Computed values

1. full-Heusler Ni2MnSb: r²SCAN+DMFT at 600 K with a fixed double counting, paramagnetic, with an assumed rate for phonons electrical resistivity at 600 K from dynamical mean-field theory 117 μΩ·cm, S (DMFT, 600 K) 24 μV/K
2. InIrO4 (P2/c, #13), double counting: following, bands: r2scan, kelvin: 600: r²SCAN+DMFT at 600 K, paramagnetic, with an assumed rate for phonons electrical resistivity at 600 K from dynamical mean-field theory 183 μΩ·cm
3. Ca3BiMn4O12 (Pm, #6), double counting: following, bands: pbesol, kelvin: 600: PBEsol+DMFT at 600 K, paramagnetic, with an assumed rate for phonons electrical resistivity at 600 K from dynamical mean-field theory 613 μΩ·cm, S (DMFT, 600 K) -31.8 μV/K
4. Mn3Cu5 (Cmmm, #65), double counting: fixed, bands: r2scan, kelvin: 600: r²SCAN+DMFT at 600 K with a fixed double counting, paramagnetic, with an assumed rate for phonons electrical resistivity at 600 K from dynamical mean-field theory 120 μΩ·cm, S (DMFT, 600 K) 6.8 μV/K
5. Fe5GaAl2 (I4/mmm, #139): r²SCAN+DMFT at 600 K with a fixed double counting, paramagnetic, with an assumed rate for phonons electrical resistivity at 600 K from dynamical mean-field theory 121 μΩ·cm, S (DMFT, 600 K) 21 μV/K
6. Re3Ni4 (I4/mmm, #139): r²SCAN+DMFT at 600 K with a fixed double counting, paramagnetic, with an assumed rate for phonons (remark: with mostly assumed scattering) electrical resistivity at 600 K from dynamical mean-field theory 19 μΩ·cm, S (DMFT, 600 K) -18.6 μV/K
7. Co2ZrAl (Fm-3m, #225): r²SCAN+DMFT at 600 K with a fixed double counting, paramagnetic, with an assumed rate for phonons electrical resistivity at 600 K from dynamical mean-field theory 96 μΩ·cm
8. Gd2Co3Ga9 (Cmcm, #63): r²SCAN+DMFT at 600 K with a fixed double counting, paramagnetic, with an assumed rate for phonons (remark: with mostly assumed scattering) electrical resistivity at 600 K from dynamical mean-field theory 82 μΩ·cm, S (DMFT, 600 K) -20.9 μV/K
9. Sc2Ti2N3 (R-3m, #166), double counting: following, bands: r2scan, kelvin: 600: r²SCAN+DMFT at 600 K, paramagnetic, with an assumed rate for phonons (remark: with mostly assumed scattering) electrical resistivity at 600 K from dynamical mean-field theory 77 μΩ·cm, S (DMFT, 600 K) -32.9 μV/K
10. ZrFeSi (Pnma, #62): r²SCAN+DMFT at 600 K with a fixed double counting, paramagnetic, with an assumed rate for phonons electrical resistivity at 600 K from dynamical mean-field theory 140 μΩ·cm
11. Fe4CoSn (P4/mmm, #123): r²SCAN+DMFT at 600 K with a fixed double counting, paramagnetic, with an assumed rate for phonons electrical resistivity at 600 K from dynamical mean-field theory 126 μΩ·cm, paramagnetic DMFT Seebeck coefficient at 600 K 0.0 μV/K
12. Mn3Fe3Ga2 (Pmmm, #47): r²SCAN+DMFT at 600 K with a fixed double counting, paramagnetic, with an assumed rate for phonons electrical resistivity at 600 K from dynamical mean-field theory 142 μΩ·cm, S (DMFT, 600 K) -0.4 μV/K
13. Mn3Cu13 (Im-3m, #229), double counting: fixed, bands: r2scan, kelvin: 600: r²SCAN+DMFT at 600 K with a fixed double counting, paramagnetic, with an assumed rate for phonons electrical resistivity at 600 K from dynamical mean-field theory 77 μΩ·cm, paramagnetic DMFT Seebeck coefficient at 600 K 41 μV/K
14. Mn8Co (I4/mmm, #139): r²SCAN+DMFT at 600 K with a fixed double counting, paramagnetic, with an assumed rate for phonons electrical resistivity at 600 K from dynamical mean-field theory 123 μΩ·cm, paramagnetic DMFT Seebeck coefficient at 600 K -7 μV/K
15. Fe4RhSi (P4/mmm, #123): r²SCAN+DMFT at 600 K with a fixed double counting, paramagnetic, with an assumed rate for phonons electrical resistivity at 600 K from dynamical mean-field theory 123 μΩ·cm, paramagnetic DMFT Seebeck coefficient at 600 K 7 μV/K
16. Ca2HoBiMn4O12 (Pm): PBEsol+DMFT at 600 K, paramagnetic, with an assumed rate for phonons electrical resistivity at 600 K from dynamical mean-field theory 550 μΩ·cm, S (DMFT, 600 K) -16 μV/K
17. Cu2Sb-type MnAlGe (P4/nmm): r²SCAN+DMFT at 600 K with a fixed double counting, paramagnetic, with an assumed rate for phonons electrical resistivity at 600 K from dynamical mean-field theory 316 μΩ·cm
18. Gd2Co2Al (Immm): r²SCAN+DMFT at 600 K with a fixed double counting, paramagnetic, with an assumed rate for phonons (remark: with mostly assumed scattering) electrical resistivity at 600 K from dynamical mean-field theory 61 μΩ·cm, S (DMFT, 600 K) -17.3 μV/K
19. Pr3Co13B2 (P6/mmm, #191): r²SCAN+DMFT at 600 K with a fixed double counting, paramagnetic, with an assumed rate for phonons electrical resistivity at 600 K from dynamical mean-field theory 88 μΩ·cm
20. Fe5Pt4 (I4/mmm, #139): r²SCAN+DMFT at 600 K with a fixed double counting, paramagnetic, with an assumed rate for phonons electrical resistivity at 600 K from dynamical mean-field theory 75 μΩ·cm, S (DMFT, 600 K) -4.7 μV/K
21. LiBa3Os2O9 (P63/mmc): r²SCAN+DMFT at 600 K, paramagnetic, with an assumed rate for phonons electrical resistivity at 600 K from dynamical mean-field theory 1270 μΩ·cm
22. ScNi (Pm-3m): r²SCAN+DMFT at 600 K with a fixed double counting, paramagnetic, with an assumed rate for phonons (remark: with mostly assumed scattering) electrical resistivity at 600 K from dynamical mean-field theory 17 μΩ·cm, S (DMFT, 600 K) 0.0 μV/K
23. ErFe6Sn4Ge2 (P6/mmm, #191): r²SCAN+DMFT at 600 K with a fixed double counting, paramagnetic, with an assumed rate for phonons electrical resistivity at 600 K from dynamical mean-field theory 152 μΩ·cm
24. Zr2Fe7 (C2/m): r²SCAN+DMFT at 600 K with a fixed double counting, paramagnetic, with an assumed rate for phonons electrical resistivity at 600 K from dynamical mean-field theory 95 μΩ·cm
25. DyTiFe5Co6 (Imm2, #44): r²SCAN+DMFT at 600 K with a fixed double counting, paramagnetic, with an assumed rate for phonons electrical resistivity at 600 K from dynamical mean-field theory 91 μΩ·cm
26. CrMnP2 (Pmc2_1, #26): r²SCAN+DMFT at 600 K with a fixed double counting, paramagnetic, with an assumed rate for phonons electrical resistivity at 600 K from dynamical mean-field theory 179 μΩ·cm
27. Fe3Ni (Cmmm, #65): r²SCAN+DMFT at 600 K with a fixed double counting, paramagnetic, with an assumed rate for phonons electrical resistivity at 600 K from dynamical mean-field theory 69 μΩ·cm, S (DMFT, 600 K) 2 μV/K
28. HfFe6Ge6-type GdMn6Ge6: r²SCAN+DMFT at 600 K with a fixed double counting, paramagnetic, with an assumed rate for phonons electrical resistivity at 600 K from dynamical mean-field theory 174 μΩ·cm, S (DMFT, 600 K) -3.3 μV/K
29. Fe4AlGe (C2/m): r²SCAN+DMFT at 600 K with a fixed double counting, paramagnetic, with an assumed rate for phonons electrical resistivity at 600 K from dynamical mean-field theory 111 μΩ·cm, S (DMFT, 600 K) -1.6 μV/K
30. Hf2Mn3Si (P6_3/mmc, #194): r²SCAN+DMFT at 600 K with a fixed double counting, paramagnetic, with an assumed rate for phonons electrical resistivity at 600 K from dynamical mean-field theory 93 μΩ·cm
31. Mn5Ga2Si (I4/mmm, #139): r²SCAN+DMFT at 600 K with a fixed double counting, paramagnetic, with an assumed rate for phonons electrical resistivity at 600 K from dynamical mean-field theory 152 μΩ·cm, S (DMFT, 600 K) 0.5 μV/K
32. Ni6Rh7 (R-3m): r²SCAN+DMFT at 600 K with a fixed double counting, paramagnetic, with an assumed rate for phonons (remark: with mostly assumed scattering) electrical resistivity at 600 K from dynamical mean-field theory 39 μΩ·cm